First-principles data

Calculations on an O atom (bonded to 1 In and 2 Ga; 2.68 Å from the defect) at an O vacancy holding one H (charge +1; as H on metal; the missing O was bonded to 1 In, 1 Ga and 2 Zn; nearest metals Zn at 1.7 Å, Zn at 1.8 Å, Ga at 2.1 Å, In at 3.0 Å and Zn at 3.2 Å) in amorphous InGaZnO4 (cooled at 3 K/ps) with LAK on r2SCAN geometries (remark: such values missed their lab check; a learned potential made the glass; includes a lasting rearrangement of the glass) yield a C_Q (e²qQ/h) of ¹⁷O of 3.65 MHz.